Calculated properties

ilmenite-type MnSnO3 by r2SCAN+U -> fully quasiharmonic direction-averaged coefficient of linear thermal expansion at 300 K (r²SCAN+U) 7.5 ppm/°C, proportion of the positive part of the thermal expansion coefficient α at 300 K cancelled by phonons with Grüneisen parameter γ < 0, from r2SCAN with a Hubbard U correction 0.00 %